First-principles data

Q: What does MACE-MPA-0 (machine-learned potential) give for orthorhombic CoFe4Mn3 [Pmm2]?
A: The energy of formation is 0.04 eV/atom.

Q: What does PBEsol give for orthorhombic ReNbS2Te2 [Imm2]?
A: The energy of formation is -0.62 eV/atom.

Task: estimate the SevenNet-l3i5 (machine-learned potential) result for monoclinic Au2ScLuBa2Te6 [C2/m].
Answer: energy of formation -1.17 eV/atom

Task: estimate the r2SCAN result for orthorhombic CoFe3Mn2Sc2C2 [Fmmm] (remark: doubtful).
Answer: energy of formation -0.09 eV/atom